DFT results

Al(CH3CH(CH2)CH3)2Br/γ-TiAl(110) (Al-terminated)
functional: detailed balance with unit sticking on optB88-vdW//rev-vdW-DF2
remark: the same calculation in rev-vdW-DF2 missed its lab check on binding energies; some starts fell apart, so it may be short-lived
log10 of the thermal desorption rate constant k_des in s⁻¹ at 200 °C: 2.7
log10 of the thermal desorption rate constant k_des in s⁻¹ at 300 °C: 5.5
log10 of the thermal desorption rate constant k_des in s⁻¹ at 400 °C: 7.5

NiCp(NO) adsorbed on Ni(111)
functional: detailed balance with unit sticking on optB88-vdW//rev-vdW-DF2
remark: the same calculation in rev-vdW-DF2 missed its lab check on binding energies
log10 of the thermal desorption rate constant k_des in s⁻¹ at 200 °C: -6.1
log10 of the thermal desorption rate constant k_des in s⁻¹ at 300 °C: -2.0
log10 of the thermal desorption rate constant k_des in s⁻¹ at 400 °C: 0.8

SiCl2I2 adsorbed on the (110) facet of tetragonal-phase MoSi2 terminated by molybdenum and silicon
functional: detailed balance with unit sticking on rev-vdW-DF2
remark: this method missed its lab check on binding energies
log10 of the thermal desorption rate constant k_des in s⁻¹ at 200 °C: -11.6
log10 of the thermal desorption rate constant k_des in s⁻¹ at 300 °C: -6.6
log10 of the thermal desorption rate constant k_des in s⁻¹ at 400 °C: -3.2

Al(CH3CH(CH2)CH3)2F adsorbed on a (110)-oriented, aluminum-terminated Al3Ta substrate
functional: detailed balance with unit sticking on optB88-vdW//rev-vdW-DF2
remark: the same calculation in rev-vdW-DF2 missed its lab check on binding energies
log10 of the thermal desorption rate constant k_des in s⁻¹ at 200 °C: -1.2
log10 of the thermal desorption rate constant k_des in s⁻¹ at 300 °C: 2.4
log10 of the thermal desorption rate constant k_des in s⁻¹ at 400 °C: 4.8